Computed values

1. amorphous In-Ga-Zn oxide (In:Ga:Zn = 1:1:2), O atom (bonded to 1 Ga and 3 Zn; 3.23 Å from the defect) at interstitial H (charge +1; as a hydroxyl; nearest metals Zn at 2.5 Å, Zn at 2.6 Å, In at 2.8 Å, Zn at 2.8 Å and Zn at 2.9 Å): r2SCAN (remark: not checked against measurements; a learned potential made the glass; without the cell's charged background, about 0.2 eV higher per unit of positive charge; with the core hole its sign may differ) initial-state O 1s binding energy relative to the average for oxygen in the defect-free film 0.33 eV, initial-state O 1s core-level shift (CLS) from the same atom's binding energy in the pristine structure -0.07 eV